DFT results

SevenNet-l3i5 (machine-learned potential) run on cubic K₂HfTeO₆ [Fm3̄m] finished: B0 = 154 GPa
SevenNet-l3i5 (machine-learned potential) run on cubic Ag₃SO₄F [P4̄3m] finished: B0 = 58 GPa